Calculated properties

amorphous SiOₓ (x = 1.75) containing one interstitial Rh atom (in the +2 charge state, mean over the most stable site of each cell) was studied in r2SCAN (remark: this method missed its lab check; the glass is a bond-switching model), where its dNN of Rh equals 2.16 Å.

Within r2SCAN, Rh_i in amorphous Ta2O5 (in the +3 charge state, mean over the most stable site of each cell) (remark: this method missed its lab check; a learned potential made the glass) is found to have a dNN of Rh of 1.96 Å.